Computed values

free-standing (001) slab of polar orthorhombic (Pca21) ZrO2 with 6 cation layers, c is the polar axis, 1 O per 27 Å² exchanged for F on each surface (2 F per O), faces assigned from the as-cleaved polarization by PBEsol on r2SCAN+rVV10 geometries (remark: not checked against measurements; the film left that phase as it relaxed, and what it became depends on the search; rough, as the bare film leaves this phase) -> surface reaction energy for HF on the bare film, per O swapped for 2 F with H2O eliminated (negative if downhill) -2.606 eV